| Formula | Space group | Case | Functional | Result |
|---|---|---|---|---|
| CuAu-I InAlAs₂ | - | (110) face | DFT-r2SCAN | specific surface energy 0.92 J/m2 |
| hexagonal Hf₂Zr₇InC₈Sb | P6̄m2 | - | DFT-r2SCAN | elongation of the crystal's equilibrium form 1; flatness of the Wulff construction 12.02; fraction of the Wulff shape covered by the predominant {hkl} family 86 %; ⟨γ⟩_Wulff 0.56 J/m2; Wadell sphericity of the Wulff polyhedron 0.40 |
| orthorhombic Zn₂AlSbSe₂ | C222 | - | G0W0 with spin-orbit coupling | calculated band gap Eg 1.72 eV |
| cubic YCu₆O₈Cl | Fm3̄m | - | DFT-r2SCAN | maximum local moment m_max 0.53 μB; magnetization 0.12 T; magnitude of the spin polarisation of the Fermi-level density of states 97 %; energy advantage of parallel spin alignment over the best alternative arrangement -6 meV per magnetic atom |